DFT results

W2FeRh9 (No. 123); r²SCAN + spin-orbit coupling; orbital moment of Fe for a-axis magnetisation: 0.075 μ_B; Fe orbital magnetic moment (spin quantization axis along b): 0.078 μ_B